First-principles data

TaPV₂O₁₀ (space group P4, tetragonal) by SevenNet-l3i5 (machine-learned potential) -> lowest zone-center optical phonon frequency (negative if imaginary) 48.97 1/cm
Nb₂CN (space group P4/mmm, tetragonal), under +2.25% shear between [110] and [001] by LAK -> ⟨v_F⟩ 7.679 10⁵ m/s, E_strain 2.554 meV atom⁻¹, shear stress 3.102 GPa
Cr₃TaCN₃ (space group P3m1, trigonal), +1.6% [0001] uniaxial strain, lateral dimensions fixed by PET-MAD-S 1.6 (machine-learned potential) -> lowest zone-center optical phonon frequency (negative if imaginary) 133.9 1/cm
Al3InN4 (space group I4/mmm), -1.2% uniaxial strain along [001] by PBEsol -> atomic volume 9 Å3/atom
Sr₂TiRuO₆ (space group I4/m, tetragonal) by r2SCAN -> average DOS within approximately ±0.2 eV of the Fermi level 0.593 states/eV per atom
chalcopyrite CuGaSe₂, pressure: 6 GPa by PBEsol (remark: without LO-TO splitting) -> ω_max(Γ) 273 1/cm; vs measured: CuGaSe2 (chalcopyrite, I-42d) at ambient pressure: highest zone-centre phonon 273 cm⁻¹ (single crystal, E mode, Raman)
PbBiFeTiO6 (space group Imm2), +1% biaxial strain in the (001) plane by PET-OMat-S (machine-learned potential) -> E_strain 1.202 meV atom⁻¹, half-trace of the in-plane stress tensor (compression negative) 1.423 GPa
KBiHf₂O₆ (space group Amm2, orthorhombic) by PBE -> hole effective mass m_h* harmonically averaged over directions 1.775 m₀
CdCl₂ (space group P-3m1, trigonal) by PBE+D3(BJ) (remark: without LO-TO splitting) -> ω_max(Γ) 225 1/cm
W₂Sn₂Se₇Te (space group P3m1, trigonal) by vdW-DF-C09 (remark: doubtful: it includes the strain energy of another functional's geometry) -> formation energy from the elements -0.2 eV per atom
HfNbN₂ (space group Cm, monoclinic) by r2SCAN -> atomic volume 11 Å3/atom
YNbO₄ (space group Cmmm, orthorhombic) by mBJ -> effective mass of electrons 1.02 m₀
PdSi (space group P2₁3, cubic) by SevenNet-0 (machine-learned potential) (remark: without LO-TO splitting) -> ω_max(Γ) 237 1/cm
AgGaZr2O6 (space group P4/mmm) by MACE-MPA-0 (machine-learned potential) -> lowest zone-center optical phonon frequency (negative if imaginary) -207.7 1/cm
In₄Ga₂P₃Sb₃ (space group Cm, monoclinic), (001)-plane biaxial strain: +0.8% by LAK (remark: doubtful: the gap is so narrow that the bands may be crossed or inverted) -> calculated E_gap 0.1 eV
ordered Sn₀.₅Ge₀.₅O₂ (space group Cmmm, orthorhombic), +3% [001] uniaxial strain, lateral dimensions fixed by PET-MAD-S 1.6 (machine-learned potential) -> E_strain 12.90 meV atom⁻¹, uniaxial stress σ (positive in tension) 12.44 GPa